First-principles data

Formula & Case & Method & Remark & Core-level Mo 3d5/2 binding energy (from the Fermi level, calibrated to one measured line) [eV] & Core-level Mo 3d5/2 binding-energy shift (relative to the substrate's own line) [eV] \\
\hline
Mo(110) with half a monolayer of O adsorbed at three-fold hollows in a (2×1) pattern & surface Mo atom (bonded to O and 10 Mo, and to O and C of the adsorbate; 1.1 Å below the adsorbate-free surface's top heavy atom) beside reacted tricarbonyl(2,3-dimethylbutadiene)ruthenium (split into C8H10O2Ru (on Mo and O) and CO (on Mo)), surface concentration Γ = 0.89 nm⁻² & RPBE ΔSCF on r2SCAN+rVV10 geometries & its lab check passed, but had no case like this; other products may be lower & 228.19 & 0.29 \\